First-principles data

PBEsol + non-self-consistent spin-orbit coupling run on Pt (space group Fm-3m, No. 225), unsupported 0.68-nm-thick nanosheet with (111) faces, made, slab of 3 atomic layers, ordered Cl adlayer (7.5 atoms/nm²) on the top surface finished: N(EF) per atom of the conductor = 1.53 states/(eV atom)
DFT-PBEsol run on H diffusion along the Σ5 (310)[001] symmetric tilt grain boundary in bcc W (remark: the same calculation in r2SCAN missed its lab check) finished: energy of H in the substitutional position above its ground-state configuration there = 2.20 eV, relative energy of interstitial H, referenced to the most stable H state there = 0.00 eV
r2SCAN on HSE06 geometries run on monoclinic HfO2, tin-tin pair (Sn_Hf–Sn_Hf), charge -1, spin 1/2, about C1 symmetry, nucleus: O with 3 Hf at 2.12 to 2.20 Å and 1 Sn at 2.36 Å, 2.36 Å from the atom with the most spin (remark: this charge is never the stable one; in a test radical the isotropic part was over 25% off the all-electron value) finished: isotropic ¹⁷O HFCC = -57.2 MHz, ¹⁷O dipolar hyperfine coupling T (A∥ = a_iso + 2T) = -8.38 MHz
LAK on r2SCAN geometries run on amorphous In-Ga-Zn-O (In:Ga:Zn = 1:1:4), Zn atom (bonded to 5 O; 3.44 Å from the defect) at an O vacancy with one H 3.8 Å away (charge -1; as H on metal; the missing O was bonded to 1 In, 1 Ga and 2 Zn; the metals nearest to the vacant site are Zn at 1.6 Å, In at 1.6 Å, Zn at 2.1 Å, Zn at 2.4 Å and Ga at 2.9 Å) (remark: such values missed their lab check; a learned potential made the glass; it may ionize in a larger cell; metals trap two of the electrons, and in HSE06 such forms are almost never as stable as charge +1; the sign means little, as η is near 1) finished: ⁶⁷Zn C_Q = 22.9 MHz
r2SCAN ΔSCF on r2SCAN+rVV10 geometries run on bare Si(111), with adatoms and rest atoms (2×2), Zr atom (in Cl3Zr; bonded to 3 Cl, and to 2 Si of the surface) of reacted ZrCl4 (split into Cl3Zr (on Si) and Cl (on Si)), coverage 0.65 per nm² (remark: not checked against measurements; the real surface's full reconstruction is left out; other products may be lower; less sure for a transition metal in a compound) finished: initial-state component of the Zr 3d5/2 binding energy shift with respect to Zr coordinated by 4 Cl atoms in gaseous ZrCl4 = -1.13 eV
r2SCAN+rVV10 run on amorphous SiO2 with one OH group per six Si atoms (Si36O75H6 model), reaction Si-OH + CH3OH → Si-OCH3 + H2O of one molecule with one Si-OH bond, at one 1.61 Å bond picked for a low transition state, with the attacked Si bonded to 4 O, and the leaving O to 1 H and 1 Si at an angle of 121° to the bond, before the molecule comes (remark: the glass is a bond-switching model) finished: Bader charge on the attacked Si atom = 3.25 e, net atomic charge of the leaving O from Bader analysis = -1.47 e
DFT-r2SCAN run on RhSi (space group Pnma, No. 62), bound Ar–vacancy pair, with the vacancy on the Si site,, Ar coordination: 6 Rh + 4 Si finished: shortest argon-rhodium distance = 2.46 Å, shortest argon-silicon distance = 2.94 Å, off-center displacement of Ar from the vacancy at the nearest ideal Si site = 0.27 Å
TASK run on C replacing O near the interface of an amorphous HfO2 layer on amorphous InGaZnO4, within non-crystalline InGaZnO4, 3.1 Å from interface no. 1 (remark: one site in one model; one charge is only metastable; the glass itself may hold the carrier; includes a wider rearrangement of the stack; the same calculation in HSE06 missed its lab check) finished: 0/-1 trap level above the valence band edge of amorphous InGaZnO4 = 3.08 eV